First-principles data

compound	space group	system	method	remark	calculated energy band gap [eV]	measured
Ag1 F4 Ni1	P2_1/c	AFM ↑↓↑↓	DFT-PBEsol	-	0.00	-
Co1 Ni1	C2/m	-	DFT-r2SCAN	-	0.00	-
Cr1 Mg2 N4 Ta1	P2/m	under uniaxial strain of -0.75% in the [100] direction	DFT-HSE06	-	1.62	-
Li2YbErF8	I-4	-	DFT-HSE06	4f levels left out	7.97	-
Rb2K2CdBi2	R-3m	+1% biaxial strain in the (10-10) plane	DFT-PBEsol	-	0.31	-
Co1 Si2 Ti2	C2/m	-	optB88-vdW	-	0.00	-
LiMgCu12Al2	Imm2	+1.6% biaxial strain in the (010) plane	optB86b-vdW	-	0.00	-
I1 P1 Sr2	R-3m	-	RS-DDH	-	2.79	-
As1 Ni1 O3	Pnma	-	DFT-HSE06	not the ground state	0.00	-
Ba1 Hf1 O6 Sc2	P4/mmm	in the BaAl2HfO6 lattice	r2SCAN0	-	3.82	-
C4H7BrINTe2	Cc	-	r2SCAN-L	-	1.99	-
Fe3 Hf4 Pt1	Pmmm	-	DFT-PBEsol	-	0.00	-
As2 Bi3 Ga7 Sb2	R3m	-	DFT-r2SCAN	-	0.00	-
As2 Mg2 Sc1	P-3m1	(10-10) in-plane biaxial strain of -1%	r2SCAN+D3(BJ)	-	0.00	-
C4 Ir5 Ru1 Ta2	I4/mmm	-	HISS	-	0.00	-
Au2 Cu1 Sb1	Pmmm	-	DFT-HSE06	-	0.00	-
C3 Ti2 V2	R3m	(0001) in-plane biaxial strain of +2%	DFT-r2SCAN	-	0.00	-
Al2 As5 Ga3	I-4m2	+3% [100] uniaxial strain, lateral dimensions fixed	AM05	-	0.66	Al0.40Ga0.60As (alloy, F-43m): band gap = 1.92 eV (film, 296 K, band-edge photoluminescence peak energy, composition by AES)
HfSn4Se10	P-3m1	+1.5% biaxial strain in the (0001) plane	rev-vdW-DF2	-	0.28	-
Li2Ga2SiS6	Cc	-	LMBJ	-	3.84	-
C8H2Cl4O4	C2/m	pressure: 4.5 GPa	r2SCAN+rVV10	-	3.48	-
Cu1 N2 P1	I-42d	-	r2SCAN+rVV10	-	2.14	-
Au1 Cd1 P1	P6_3/mmc	in the CaAuP lattice	BLYP	-	0.00	-
Nb3Ni2	P63/mmc	+2.25% shear strain between [11-20] and [0001]	HSEsol	-	0.00	-
Fe2 Nb1 S9 Sr3	P-3m1	-	DFT-HSE06	-	0.00	-
FeCo4Pt	P6/mmm	-	DFT-HSE06	-	0.00	-
C8H4N2S2	P2_1/c	-	mTASK	-	3.83	-
Se2 Te1 Zn3	P3m1	-	MS2	-	0.77	-
Ge1 Ni7	Fm-3m	-	SCAN+rVV10	-	0.00	-
ZnSn2HgSe4	P2/m	-	DFT-HSE06	-	0.00	-
CoI3	C2/m	-	EV93	-	0.75	-
Cr8Al	I4/mmm	-	DFT-r2SCAN	-	0.00	-